Calculated properties

[r²SCAN] InGaZnO4 (amorphous), O atom (bonded to 2 In and 1 Ga; 3.58 Å from the defect) at interstitial H (charge -1; as a hydroxyl; nearest metals Ga at 2.5 Å, Ga at 2.7 Å, In at 2.8 Å, Ga at 3.2 Å and Zn at 3.2 Å) (remark: such values missed their lab check; a learned potential made the glass; it may ionize in a larger cell; metals trap two of the electrons, and in HSE06 such forms are almost never as stable as charge +1; includes a lasting rearrangement of the glass): quadrupole coupling C_Q of ¹⁷O = 5.38 MHz, field-gradient asymmetry η = 0.53
[LAK on r2SCAN geometries] amorphous indium gallium oxide with an atomic In:Ga ratio of 1:1, O atom (bonded to 2 In and 1 Ga; 3.32 Å from the defect) at an O vacancy (charge +2; the missing O was bonded to 4 In; nearest metals In at 2.1 Å, In at 2.2 Å, In at 2.5 Å, In at 2.7 Å and Ga at 3.7 Å) (remark: such values missed their lab check; a learned potential made the glass): quadrupole coupling C_Q of ¹⁷O = 4.27 MHz
[r²SCAN] amorphous In-Ga-Zn-O (In:Ga:Zn = 2:1:1), O atom (of a hydroxyl; neighbours In at 2.13 Å (which has 6 O), In at 2.18 Å (6 O), In at 2.51 Å (5 O); H at 1.004 Å; 1.0 Å from the defect) at interstitial H (charge -1; as a hydroxyl; nearest metals In at 2.8 Å, In at 2.8 Å, In at 2.9 Å, In at 3.0 Å and In at 3.1 Å) (remark: such values missed their lab check; a learned potential made the glass; it may ionize in a larger cell; metals trap two of the electrons, and in HSE06 such forms are almost never as stable as charge +1; includes a lasting rearrangement of the glass): quadrupole coupling C_Q of ¹⁷O = -4.21 MHz, field-gradient asymmetry η = 0.59
[r²SCAN] amorphous gallium zinc oxide with an atomic Ga:Zn ratio of 1:1, O atom (bonded to 2 Ga and 1 Zn at 1.83 to 2.00 Å) (the higher in coupling of 2 such), defect-free quenched configuration #1 (remark: such values missed their lab check; a learned potential made the glass): quadrupole coupling C_Q of ¹⁷O = 5.85 MHz, field-gradient asymmetry η = 0.36
[r²SCAN] amorphous In-Ga-Zn oxide (In:Ga:Zn = 1:2:1), O atom (bonded to 3 In and 1 Ga; 3.30 Å from the defect) at interstitial H (charge -1; as H on metal; nearest metals Zn at 1.7 Å, Ga at 1.9 Å, Zn at 2.6 Å, Ga at 2.9 Å and In at 3.0 Å) (remark: such values missed their lab check; a learned potential made the glass; usually not the lowest form at this charge; includes a lasting rearrangement of the glass): quadrupole coupling C_Q of ¹⁷O = -3.11 MHz, field-gradient asymmetry η = 0.82
[LAK on r2SCAN geometries] amorphous Ga-Zn oxide (Ga:Zn = 5:1), O atom (bonded to 3 Ga; 2.31 Å from the defect) at interstitial H (charge +1; as a hydroxyl; nearest metals Ga at 2.3 Å, Ga at 2.4 Å, Ga at 2.5 Å, Ga at 2.5 Å and Ga at 3.1 Å) (remark: such values missed their lab check; a learned potential made the glass): quadrupole coupling C_Q of ¹⁷O = 4.30 MHz
[LAK on r2SCAN geometries] Ga2O3 (amorphous), O atom (bonded to 3 Ga at 1.86 to 1.96 Å) (the higher in coupling of 2 such), defect-free quenched configuration #3 (remark: such values missed their lab check; a learned potential made the glass): quadrupole coupling C_Q of ¹⁷O = 5.21 MHz
[LAK on r2SCAN geometries] amorphous In-Ga-Zn-O (In:Ga:Zn = 1:1:2), O atom (bonded to 1 In, 1 Ga and 1 Zn at 1.78 to 2.10 Å), defect-free quenched configuration #5 (remark: such values missed their lab check; a learned potential made the glass; the sign means little, as η is near 1): quadrupole coupling C_Q of ¹⁷O = 3.93 MHz
[r²SCAN] amorphous In-Ga-Zn oxide (In:Ga:Zn = 1:3:2), O atom (bonded to 1 In, 1 Ga and 1 Zn; 3.67 Å from the defect) at an O vacancy (charge 0; the missing O was bonded to 1 In, 1 Ga and 1 Zn; nearest metals Ga at 1.4 Å, Zn at 1.6 Å, In at 2.4 Å, Ga at 3.1 Å and In at 3.4 Å) (remark: such values missed their lab check; a learned potential made the glass): quadrupole coupling C_Q of ¹⁷O = 5.06 MHz, field-gradient asymmetry η = 0.29
[HSE06 on r2SCAN geometries] amorphous In-Ga-Zn-O (In:Ga:Zn = 4:1:1), O atom (bonded to 2 In, 1 Ga and 1 Zn; 2.83 Å from the defect) at an O vacancy (charge 0; the missing O was bonded to 2 In and 2 Ga; nearest metals Ga at 1.5 Å, Ga at 1.7 Å, In at 2.3 Å, In at 2.4 Å and Ga at 3.4 Å) (remark: such values missed their lab check; a learned potential made the glass; the structure isn't a minimum in HSE06): quadrupole coupling C_Q of ¹⁷O = -1.90 MHz
[LAK on r2SCAN geometries] amorphous In-Ga-Zn-O (In:Ga:Zn = 3:1:1), O atom (bonded to 4 In and 1 Zn; 2.93 Å from the defect) at an O vacancy holding one H (charge +1; as H on metal; the missing O was bonded to 2 In and 2 Zn; nearest metals Zn at 1.8 Å, In at 2.2 Å, Zn at 2.6 Å, In at 3.1 Å and Ga at 3.1 Å) (remark: such values missed their lab check; a learned potential made the glass): quadrupole coupling C_Q of ¹⁷O = 2.41 MHz
[LAK on r2SCAN geometries] In2O3 (amorphous), O atom (bonded to 3 In at 2.05 to 2.11 Å), defect-free quenched configuration #2 (remark: such values missed their lab check; a learned potential made the glass): quadrupole coupling C_Q of ¹⁷O = 4.53 MHz
[HSE06 on r2SCAN geometries] amorphous indium zinc oxide with an atomic In:Zn ratio of 1:1, O atom (bonded to 2 In and 2 Zn at 2.07 to 2.18 Å), defect-free quenched configuration #4 (remark: such values missed their lab check; a learned potential made the glass): quadrupole coupling C_Q of ¹⁷O = -3.67 MHz
[LAK on r2SCAN geometries] amorphous In-Ga-Zn-O (In:Ga:Zn = 2:2:1), O atom (bonded to 2 In, 1 Ga and 1 Zn at 1.88 to 2.25 Å), defect-free quenched configuration #2 (remark: such values missed their lab check; a learned potential made the glass): quadrupole coupling C_Q of ¹⁷O = 1.61 MHz
[r²SCAN] amorphous In-Ga-Zn oxide (In:Ga:Zn = 5:1:3), O atom (bonded to 4 In at 2.14 to 2.47 Å), defect-free, quenched sample 4 (remark: such values missed their lab check; a learned potential made the glass): quadrupole coupling C_Q of ¹⁷O = -3.48 MHz, field-gradient asymmetry η = 0.87
[LAK on r2SCAN geometries] amorphous gallium zinc oxide with an atomic Ga:Zn ratio of 2:1, O atom (neighbours Ga at 1.83 Å (which has 5 O), Zn at 1.83 Å (4 O), Ga at 1.85 Å (4 O); 2.98 Å from the defect) at an O vacancy holding one H (charge +1; as H on metal; the missing O was bonded to 3 Ga; nearest metals Ga at 1.9 Å, Ga at 2.4 Å, Ga at 2.6 Å, Ga at 3.0 Å and Zn at 3.3 Å) (remark: such values missed their lab check; a learned potential made the glass; includes a lasting rearrangement of the glass): quadrupole coupling C_Q of ¹⁷O = 6.09 MHz, field-gradient asymmetry η = 0.09